Within RPBE on rescaled r²SCAN geometries, interstitial C paired with interstitial H in tetragonal Al2Cu in No. 140 (solutes separated by 4.55 Å in a θ-phase supercell of 96 sites, no host atom adjacent to both, 4 Al next to C and 2 Al next to H) (remark: not checked against measurements) is found to have a binding energy (positive for attraction) of 0.029 eV.
Within HSE06+rVV10 on r²SCAN+rVV10 geometries, one Pb atom on free-standing graphene with a six-atom hole (one ring) (remark: the same calculation in r2SCAN+rVV10 missed its lab check) is found to have a binding energy at the global-minimum site with respect to the free atom, positive if bound of 5.66 eV, a transition-state energy for penetration relative to the free atom of -5.67 eV, an energy at the most stable site relative to an adatom on the pristine sheet of -5.21 eV and a ΔETS for passing through the sheet (ref. adatom on pristine sheet) of -5.21 eV.
one N atom on free-standing graphene with a six-atom hole (one ring) whose 6 rim atoms are replaced by N was studied in HSE06-D3(BJ) on r²SCAN+rVV10 geometries (remark: barely checked against measurements), where its adsorption energy E_ads at the most favourable site (referenced to the free atom, positive means bound) equals 1.85 eV, its energy relative to ½ N2 (at its deepest site) equals 3.02 eV and its energy relative to an adatom on the pristine sheet (at its deepest site) equals -1.44 eV.
1T-PtSe2 monolayer, free-standing, with one top-side Se point vacancy and one Mn atom was studied in r²SCAN+rVV10 (remark: this method missed its lab check), where its binding energy at the global-minimum site with respect to the free atom, positive if bound equals 4.28 eV, its energy change on moving one Mn atom from the bulk to its most stable site equals -0.82 eV and its energy at the most stable site relative to an adatom on the pristine sheet equals -2.21 eV.
Within RPBE on r²SCAN+rVV10 geometries, single Re atom on freestanding pristine monolayer PtS2 in the 1T phase (remark: the same calculation in r2SCAN+rVV10 missed its lab check; may not be converged; a second code binds it more weakly) is found to have a binding energy at the global-minimum site with respect to the free atom, positive if bound of 4.32 eV and a transition-state energy for penetration relative to the free atom of -2.59 eV.
one Ag adatom on free-standing monolayer 1H-MoS2 with three vacant S columns around one ring was studied in r²SCAN+rVV10 (remark: this method missed its lab check), where its binding energy at the global-minimum site with respect to the free atom, positive if bound equals 3.34 eV, its transition-state energy for penetration relative to the free atom equals -0.93 eV, its energy change on moving one Ag atom from the bulk to its most stable site equals -0.18 eV, its transition-state energy of through-layer migration, bulk silver as reference equals 2.24 eV, its energy at the most stable site relative to an adatom on the pristine sheet equals -2.47 eV and its ΔETS for passing through the sheet (ref. adatom on pristine sheet) equals -0.06 eV.
The O-O pair (interstitial O) in Cu in Fm-3m (108-site supercell) was studied in PBEsol on rescaled r²SCAN geometries (remark: not checked against measurements), where its E_bind for the most energetically favourable geometry found (positive if bound) equals 0.316 eV.
single Ti atom on freestanding 1H-MoS2 monolayer with an S divacancy formed by removing the top and bottom S atoms of one column was studied in RPBE on r²SCAN+rVV10 geometries (remark: the same calculation in r2SCAN+rVV10 missed its lab check), where its binding energy at the global-minimum site with respect to the free atom, positive if bound equals 4.45 eV, its transition-state energy for penetration relative to the free atom equals -0.67 eV, its energy at the most stable site relative to an adatom on the pristine sheet equals -2.37 eV and its ΔETS for passing through the sheet (ref. adatom on pristine sheet) equals 1.42 eV.
one Zn atom on a free-standing octahedral (1T) TiS2 monolayer missing one S atom from the upper face and a nearest S atom from the lower face was studied in RPBE on r²SCAN+rVV10 geometries (remark: the same calculation in r2SCAN+rVV10 missed its lab check; the empty opening is metastable), where its binding energy at the global-minimum site with respect to the free atom, positive if bound equals 0.24 eV, its transition-state energy for penetration relative to the free atom equals 0.78 eV, its energy at the most stable site relative to an adatom on the pristine sheet equals 0.00 eV and its ΔETS for passing through the sheet (ref. adatom on pristine sheet) equals 1.02 eV.
one Pd atom on free-standing pristine monolayer 1T-HfSe2 was studied in r²SCAN+rVV10 (remark: this method missed its lab check), where its binding energy at the global-minimum site with respect to the free atom, positive if bound equals 3.61 eV and its energy change on moving one Pd atom from the bulk to its most stable site equals 0.83 eV.
single Ti atom on suspended single-layer 1H-TaS2 with one V_S in the top face was studied in r²SCAN+rVV10 on rev-vdW-DF2 geometries (remark: this method missed its lab check; noisy, as this method makes the sheet falsely magnetic), where its binding energy at the global-minimum site with respect to the free atom, positive if bound equals 5.29 eV, its transition-state energy for penetration relative to the free atom equals -2.80 eV, its energy at the most stable site relative to an adatom on the pristine sheet equals 0.50 eV and its ΔETS for passing through the sheet (ref. adatom on pristine sheet) equals 2.98 eV.
Within RPBE on r²SCAN+rVV10 geometries, free-standing pristine h-BN monolayer with one Au adatom (remark: the same calculation in r2SCAN+rVV10 missed its lab check) is found to have a binding energy at the global-minimum site with respect to the free atom, positive if bound of -0.19 eV and a transition-state energy for penetration relative to the free atom of 7.87 eV.
Within r2SCAN, the W_Al-O_i pair in cubic Al in No. 225 (pair at 2.18 Å in a cell of 108 lattice sites, no bridging host atoms, 3 Al in the first shell of O) (remark: not checked against measurements) is found to have a binding energy (positive for attraction) of -0.805 eV.
lone gallium adatom on suspended monolayer 1H-MoS2 with one Mo and three of its coordinating S atoms missing, cut from the upper surface was studied in RPBE on r²SCAN+rVV10 geometries (remark: the same calculation in r2SCAN+rVV10 missed its lab check), where its binding energy at the global-minimum site with respect to the free atom, positive if bound equals 2.28 eV, its transition-state energy for penetration relative to the free atom equals -1.68 eV, its energy at the most stable site relative to an adatom on the pristine sheet equals -1.53 eV and its ΔETS for passing through the sheet (ref. adatom on pristine sheet) equals -0.93 eV.
Within RPBE on r²SCAN+rVV10 geometries, one V atom on free-standing pristine monolayer 1T-ZrS2 (remark: the same calculation in r2SCAN+rVV10 missed its lab check; may not be converged) is found to have a binding energy at the global-minimum site with respect to the free atom, positive if bound of 3.67 eV and a transition-state energy for penetration relative to the free atom of -1.51 eV.
Within RPBE on r²SCAN+rVV10 geometries, one Pt atom on free-standing graphene with a divacancy whose 4 rim atoms are replaced by O (remark: the same calculation in r2SCAN+rVV10 missed its lab check) is found to have a binding energy at the global-minimum site with respect to the free atom, positive if bound of 2.06 eV, a transition-state energy for penetration relative to the free atom of 0.28 eV, an energy at the most stable site relative to an adatom on the pristine sheet of -0.97 eV and a ΔETS for passing through the sheet (ref. adatom on pristine sheet) of 1.37 eV.